RhCl(PF3)2* on NH-precovered Rh(211), 7.9 NH nm⁻², 1.78 nm² cell by rev-vdW-DF2 (remark: an adsorbed state may be short-lived; it may split as it lands) → Bader charge on the adsorbate (net) -0.39 e, adsorption-induced work function shift Δφ 1.07 eV, top harmonic vibrational frequency of the adsorbed species 835 cm-1
restructured variant of non-crystalline Si3N4 carrying both NH and F, one impact of a neutral 25 eV Ne atom, incident along the normal, on a line that passes 1.77 Å from H 0.7 Å above the top and 1.30 Å from N at the top, slab at 0 K by r2SCAN molecular dynamics (remark: one trajectory, not a mean; a learned potential made the glass) → E_kin of the remaining atoms at the final time step (201 fs) 8.54 eV, ΔE_pot at end of run (201 fs) 6.73 eV, cumulative energy removed by heat-bath damping at the end of the run (t = 201 fs) 4.19 eV
hydroxylated monoclinic HfO2(-111), with 2.3 terminal OH and 2.3 bridging OH per nm², surface O atom (bonded to W of the adsorbate; accepting an H bond from O; 0.7 Å above the adsorbate-free surface's top heavy atom) beside the adsorbed product of the step O-H* + WCl5 → O-WCl4* + HCl, coverage 0.76 per nm² by r2SCAN on r2SCAN+rVV10 geometries (remark: the product may have lower forms) → ground-state Bader charge of O -0.88 e, atoms-in-molecules (AIM) charge on O with the core vacancy present and its charge counted -0.58 e
near-interfacial interstitial C in a stack of nitrided SiO2 on the polar faces of 4H-SiC, 0.6 Å into the amorphous SiO2 from interface 2, the C face, (000-1), of 4H-SiC against nitrided SiO2, bonded to 1 C + 1 O at charge +2, bonded to 1 C + 1 O + 1 Si at charge -2 by hybrid DFT (HSE06) (remark: one site in one model; one charge is only metastable; includes a wider rearrangement of the stack; the defect moves or rebonds away from this site; this method missed its lab check; includes rebonding) → ε_vert(-2 → -1) − E_VBM of 4H-SiC 3.39 eV, reorganisation energy released in charge state -1 after vertical charge transition from -2 0.87 eV, configuration coordinate displacement ΔQ for the -1/-2 transition 4.0 amu^½ Å
SiH3Cl on Ni-terminated δ-Ni2Si(100) (b < a < c setting) with 2.9 CH2CHCH2 nm⁻² preadsorbed, 1.05 nm² cell by rev-vdW-DF2 (remark: the layer rearranges into a higher form than its reference, and a lower one may exist) → Bader charge on the adsorbate (net) -0.14 e, adsorption-induced work function shift Δφ 0.56 eV, top harmonic vibrational frequency of the adsorbed species 2130 cm-1
Si, complex formed by a Fe interstitial and a substitutional Ge atom, net spin 3 μB at charge +1 and 2 μB at charge 0 by hybrid DFT (HSE06) (remark: the pair isn't bound at some charges) → configuration coordinate displacement ΔQ for the +1/0 transition 1.09 amu^½ Å, maximum atomic displacement between charge states +1 and 0 0.10 Å
reaction Mo(CH2CHCH2)Cp(CO)2* → Mo(CH2CCH2)Cp(CO)2* + H* on Mo(321) precovered with 10.8 H per nm², 1.67 nm² cell by harmonic transition-state theory on rev-vdW-DF2 (remark: this method missed its lab check on clean surfaces' barriers; an adsorbate's ring lies on the surface, and has nearly left its metal; the barrier may be too low, as DFT didn't follow the whole path; may be too fast, as any rise to the separated fragments isn't counted) → log10 of the forward rate constant in s⁻¹ at 200 °C 11.8, log10 of the forward rate constant in s⁻¹ at 300 °C 12.1, log10 of the forward rate constant in s⁻¹ at 400 °C 12.4
amorphous InZnO_x (In/Zn = 5/1), O atom (bonded to 2 In and 2 Zn; 2.93 Å from the defect) at an O vacancy holding two H (charge 0; as two H on metals; the missing O was bonded to 3 In; nearest metals In at 2.0 Å, In at 2.3 Å, In at 2.5 Å, Zn at 2.9 Å and In at 3.4 Å) by DFT (r2SCAN) (remark: such values missed their lab check; a learned potential made the glass) → ¹⁷O NMR quadrupolar coupling parameter C_Q -0.94 MHz, quadrupolar asymmetry 0.71
α-quartz SiO2, complex formed by a Sn atom occupying a Si lattice site and a Ga atom occupying a Si lattice site, charge 0, spin 1/2, about C1 symmetry, nucleus: O with 1 Si at 1.60 Å and 1 Ga at 1.78 Å, 2.68 Å from the atom with the most spin by PBEsol on HSE06 geometries → isotropic ¹⁷O hyperfine constant A_iso -7.11 MHz, anisotropic part b of the ¹⁷O hyperfine interaction (A∥ = a_iso + 2b) -24.9 MHz, CQ(¹⁷O) -3.37 MHz, Voronoi spin population of the atom 0.159 electrons
the reaction SiHCl3* → SiCl3* + H* on Si-terminated PtSi(011) (axes b < a < c) precovered with 3.8 CH2CHCH2 per nm², 1.58 nm² cell by RPBE//rev-vdW-DF2 (remark: the barrier may be too high, as the path starts above the reactants' lowest state; the reactant is unbound in this method, so this means little) → reaction barrier measured from the adsorbed reactant 1.33 eV
reaction Si3H8* → SiH3SiH2* + SiH3* on Si-terminated NbSi2(10-12) whose surface already holds 7.8 CH3 per nm², 1.53 nm² cell by harmonic transition-state theory on r2SCAN+rVV10//rev-vdW-DF2 (remark: the same calculation in rev-vdW-DF2 missed its lab check on clean surfaces' barriers; the surface itself rearranges; the layer rearranges into a higher form than its reference, and a lower one may exist; the saddle has no imaginary mode on a rigid slab; may include a further rebuilding of the surface; further bonds break past the saddle) → log10 kb (s⁻¹ per site, unit coverages) at 300 °C -1.5
wurtzite ZnO:Y with 4.17% cation-site substitution and 2.08% of cation sites vacant for charge compensation, stress-free, one quasi-random Zn45Y2O48 cell, uniform polarization reversal through the layered hexagonal structure by r2SCAN+rVV10 (remark: not checked against measurements; includes an atom's hop to another site) → polarization switching barrier 111.0 meV per formula unit, energy of the switched state referenced to the as-built state, dopants staying on the same sites 2.5 meV per formula unit
amorphous InGaZnO4 surface with an OH density of 6.9 nm⁻², reaction O-H* + O-Zr(NEtMe)3* → (O)2Zr(NEtMe)2* + HNEtMe (later ligand exchange; following O-H* + Zr(NEtMe)4 → O-Zr(NEtMe)3* + HNEtMe; the grafted Zr is bonded to one O and one OH of the surface), 1.16 nm² cell by RPBE//r2SCAN+rVV10 (remark: r2SCAN+rVV10 missed its lab check on barriers; a higher saddle may lie on the way; may be largely strain; one patch of a glass that a learned potential made; other bonds change too; the forward barrier counts from a state in which a bond has already changed; the saddle covers only a later part of the step; the saddle may be that of another motion) → Ea,overall incl. desorption (largest energy increase from any state to a later one) 0.16 eV
reaction Ru(PhEt)(chd)(g) + 1/2 O2(g) → Ru(s) + PhEt(g) + C6H6(g) + H2O(g), PhEt: ethylbenzene, chd: 1,3-cyclohexadiene by CCSD(T) with measured sublimation enthalpies → enthalpy of reaction at 298 K -3.26 eV
AlN(10-10):OH,H (one OH per top Al, one H per top N) + 8.6 HCl nm⁻², 0.93 nm² cell by r2SCAN+rVV10 (remark: a rebuilt layer, which a real surface needn't reach; the starting surface has a lower form) → vacuum level shift relative to the unmodified surface, referenced to the electrostatic potential deep in the slab 0.64 eV
rutile SnO2 (space group P42/mnm, #136), complex formed by a N atom occupying an O lattice site and a Ga atom occupying a Sn lattice site, charge -1, spin 1/2, about C2v symmetry, nucleus: Sn with 5 O at 2.07 to 2.09 Å and 1 N at 2.11 Å, 2.11 Å from the atom with the most spin, mean of 2 alike by hybrid DFT (HSE06) (remark: the isotropic part lacks core polarization) → a_iso(¹¹⁹Sn) 437 MHz, anisotropic ¹¹⁹Sn hyperfine coupling constant b (A∥ = a + 2b) 11.1 MHz